DFT results

Compound  Space group  Theory  Result
Cu2GaBSe3S  Pm  PET-MAD-S 1.6 (machine-learned potential)  formation energy from the elements -0.39 eV per atom
Fe2Co5RuGa8  No. 139  DFT (r2SCAN)  calculated electronic band gap 0.00 eV